r2SCAN run on tetragonal Bi1 Ga1 Ge1 Se4 in I-4m2 finished: density of states at the Fermi energy = 0.177 states/eV per atom